Computed values

Li2In2SiSe6 (Cc), lithium-on-indium antisite defect, site at 0.34 0.07 0.01, multiplicity 4, Wyckoff letter a by hybrid DFT (HSE06) (remark: further charges may be stable) => ε(0/2−) − E_v 1.02 eV, E_c − ε(0/2−) 1.44 eV
SrP3 (C2/m), hydrogen in an interstitial position by r²SCAN with HSE06 band edges (remark: further charges may be stable) => ε(+/−) − E_v 0.89 eV, E_c − ε(+/−) 0.08 eV
silver metasilicate (Ag2SiO3) (P2_12_12_1), strontium-on-silver substitution, site at 0.1 0.13 0.62, multiplicity 4, Wyckoff letter a by hybrid DFT (HSE06) (remark: further charges may be stable) => ε(+/0) − E_v 1.93 eV, E_c − ε(+/0) 0.09 eV
aragonite-type barium carbonate, yttrium-on-barium substitution by DD-RSH-CAM => ε(+/−) − E_v 6.84 eV, E_c − ε(+/−) 2.26 eV
diantimony trisulfide (Sb2S3) (P-1), chlorine-on-sulfur substitution, Wyckoff site 2i, x = 0.06, y = 0.09, z = 0.38 by r²SCAN+rVV10 with HSE06 band edges (remark: further charges may be stable) => ε(+/−) − E_v 1.53 eV, E_c − ε(+/−) 0.91 eV
Hg2GeSiAs4 (I-4), antimony-on-germanium substitution by hybrid DFT (HSE06) => ε(+/0) − E_v 0.09 eV, E_c − ε(+/0) 0.00 eV
open-framework elemental silicon (Si24), substitutional arsenic, Wyckoff position 8f (0, 0.24, 0.05) by hybrid DFT (HSE06) => ε(+/0) − E_v 1.00 eV, E_c − ε(+/0) 0.03 eV; vs experimental value: Si (Fd-3m): defect level below the conduction band 0.05 eV (for As, donor, substitutional); Si (diamond, Fd-3m): defect level below the conduction band 0.054 eV (for As, donor)
cubic zirconium oxide sulfide, fluorine-on-sulfur substitution by r²SCAN with HSE06 band edges => ε(+/0) − E_v 3.49 eV, E_c − ε(+/0) 0.05 eV
Rh2O3(II)-type aluminum(III) oxide, titanium-on-aluminum substitution by hybrid DFT (HSE06) => ε(+/0) − E_v 3.71 eV, E_c − ε(+/0) 3.78 eV, ε(0/−) − E_v 6.07 eV, E_c − ε(0/−) 1.42 eV
BiCdS2Br (C2/m), nitrogen-on-sulfur substitution, Wyckoff site 4i, x = 0.08, y = 0, z = 0.76 by hybrid DFT (HSE06) => ε(0/−) − E_v 0.12 eV, E_c − ε(0/−) 2.46 eV
Zr2N2Se (P6_3/mmc), dysprosium-on-zirconium substitution by r²SCAN with HSE06 band edges (remark: 4f levels left out) => ε(0/−) − E_v 0.01 eV, E_c − ε(0/−) 1.14 eV
Ti2Pt2SnSi (Pm), C on Si's site, site 1a at 0.25 0 0.24 by hybrid DFT (HSE06) (remark: further charges may be stable) => ε(0/2−) − E_v 0.86 eV, E_c − ε(0/2−) 0.58 eV, ε(2−/3−) − E_v 1.09 eV, E_c − ε(2−/3−) 0.34 eV
2H-MoS2 (P63/mmc), Se on S's site next to interstitial H by DFT (r2SCAN) => ε(+/0) − E_v 0.72 eV, ε(0/−) − E_v 0.82 eV
caesium hexachlorogermanate (Cs2GeCl6) (Fm-3m), hydrogen in an interstitial position by hybrid DFT (HSE06) => ε(+/0) − E_v 2.84 eV, E_c − ε(+/0) 0.62 eV, ε(0/−) − E_v 3.18 eV, E_c − ε(0/−) 0.29 eV
Bi25GaO39 (P1), missing oxygen atom, site at 0.97 0.59 0.1, multiplicity 1, Wyckoff letter a by hybrid DFT (HSE06) (remark: further charges may be stable) => ε(2+/0) − E_v 2.75 eV, E_c − ε(2+/0) 0.67 eV
Mg2ZnTe3 (Cc), lithium-on-magnesium substitution, site at 0 0.08 0, multiplicity 4, Wyckoff letter a by r²SCAN+rVV10 with HSE06 band edges (remark: further charges may be stable) => ε(0/−) − E_v 0.52 eV, E_c − ε(0/−) 2.40 eV